Simulation summary

crystal & symmetry & theory & remark & theoretical bandgap energy [eV] \\
\hline
CsAsO3 & R-3 & HSE06 & - & 4.33 \\
BaEuO2 & P4/nmm & r²SCAN & - & 0.00 \\
rhombohedral Li3 Mg2 Sb1 Te2 & No. 160 & HSE06 & - & 2.37 \\
orthorhombic In2 Rh2 Sn1 & No. 71 & r²SCAN & - & 0.00 \\
Ni2In-type CaH$_2$ & - & HSE06 & - & 1.50 \\
monoclinic Ge2 S3 Te1 & No. 5 & HSE06 & - & 2.34 \\
trigonal K1 Na1 P2 Zn2 & No. 164 & r²SCAN+rVV10 & - & 1.54 \\
orthorhombic H1 O2 Sc1 & No. 36 & an optimally tuned hybrid & - & 7.77 \\
Bi2B8O15 & P-1 & r²SCAN & - & 4.87 \\
tetragonal Br1 Ca1 H1 & No. 129 & r²SCAN & - & 4.62 \\
monoclinic Mg2 Na3 O6 Sb1 & No. 12 & r²SCAN & - & 4.10 \\
monoclinic Ca5 Cl4 S3 & No. 12 & HSE06 & - & 4.51 \\
orthorhombic Lu1 Ni1 & No. 63 & PBE & - & 0.00 \\
hexagonal As1 Pt1 Tm1 & No. 194 & r²SCAN & 4f levels left out & 0.00 \\
tetragonal Ga2 Lu1 Ni4 & No. 136 & r²SCAN & - & 0.00 \\
orthorhombic Ag1 Te2 Y1 & No. 19 & HSE06 & - & 1.30 \\